DFT results

ordered Cd0.2Hg0.8Te (100) surface in Imm2, no. 44, d_slab = 9.2 Å
functional: vdW-DF3-opt1
remark: doubtful: the cells may differ in a second way, such as a distortion that only some of them made, so their differences needn't come from the stated change
IP: 5.13 eV

ordered InP0.5Sb0.5 (100) surface in C2, no. 5, d_slab = 4.4 Å
functional: LDA
IP: 5.25 eV

CsBr, (10-10) film, about 13 Å thick, with Rb for the outermost Cs
functional: GGA-PBEsol
IP: 5.13 eV

Sc2Ag2SnS6 (010) surface in C2/m, no. 12, d_slab = 11.2 Å
functional: r²SCAN
IP: 5.58 eV

AgZnInSe3 (010) surface in Cm, no. 8, d_slab = 8.3 Å
functional: optB88-vdW
IP: 5.75 eV

thortveitite-type Sc2Ge2O7 (110) surface in C2/m, no. 12, d_slab = 15.4 Å
functional: HSE
IP: 8.43 eV

MgCuP (11-20) surface in P6_3mc, no. 186, d_slab = 9.9 Å
functional: HSE
remark: doubtful: the cells may differ in a second way, such as a distortion that only some of them made, so their differences needn't come from the stated change
IP: 4.29 eV

Ba2CN2I2 (010) surface in C2/m, no. 12, d_slab = 4.7 Å
functional: GGA-PBEsol
IP: 5.17 eV